PBEsol gives LiBiSSe in R3m, #160 (remark: doubtful) a mean electronic relative permittivity of 11.40 and a long-wavelength refractive index (mean over directions) of 3.376.

PET-OMat-S+D3(BJ) (machine-learned potential) gives Na$_2$RbRhCl$_6$ in R3, #146 a lowest optical phonon at the zone centre (negative if imaginary) of 68.29 cm⁻¹.